With r2SCAN, we obtain for Ag2Au4Zn3 (C2/m) a Vzz(Ag) of 5.91 ×10²¹ V/m² and an EFG asymmetry parameter η at the Ag site of 0.56.

With r2SCAN, we obtain for Zn2FeHf6 (P-62m) a product of resistivity and electron mean free path along the least favourable axis of 28.4 ×10⁻¹⁶ Ω m².

Calculations on RbPb2F7 (Cmmm) with r2SCAN yield a real part of the dielectric function at 633 nm of 0.62 and a dielectric loss factor ε″ at 633 nm wavelength of 0.22.

Calculations on Pt2YCa2 (P4/mbm) with r2SCAN yield a Ca 3d PDOS at EF (states/eV/Ca atom) of 0.38, an Y 4d PDOS at EF (states/eV/Y atom) of 1.07 and a Pt 5d PDOS at EF (states/eV/Pt atom) of 0.20.

With r2SCAN shifted to the HSE06 gap, we obtain for ScYN2 (R-3m) a refractive index at 589 nm (E ⊥ c) of 3.38 and a n (E ∥ c, λ = 589 nm) of 3.35.

Calculations on Ca4Mn2O7 (Cmce) with r2SCAN+U shifted to the HSE06 gap yield a direct-transition absorption onset at α = 1 × 10⁴ cm⁻¹ of 3.79 eV, a computed blueshift of the absorption onset from the bandgap of 0.08 eV, a direct-transition absorption onset at α = 10 × 10⁴ cm⁻¹ of 4.28 eV, a direct absorption coefficient at 589 nm of 0.00 per μm and an ideal solar cell efficiency for a 0.5 μm thick absorber with direct absorption only of 0.3 %.

With r2SCAN, we obtain for AlZn4Mg2Ba (R-3m) a barium 5p occupation number per atom of 6.0, an EF-referenced center of mass of the occupied Ba 5p partial DOS of -13.75 eV, a zinc 3d occupation number per atom of 10, an EF-referenced center of mass of the occupied Zn 3d partial DOS of -7.49 eV, an aluminum 3p occupation number per atom of 3.6 and an EF-referenced center of mass of the occupied Al 3p partial DOS of -3.30 eV.

With r2SCAN+rVV10 shifted to the HSE06 gap, we obtain for fluorosulfuric acid (P212121) a direct-transition absorption onset at α = 1 × 10⁴ cm⁻¹ of 9.18 eV, a computed blueshift of the absorption onset from the bandgap of 0.79 eV, a direct-transition absorption onset at α = 10 × 10⁴ cm⁻¹ of 10.23 eV, a direct absorption coefficient at 589 nm of 0.00 per μm and an ideal solar cell efficiency for a 0.5 μm thick absorber with direct absorption only of 0.0 %.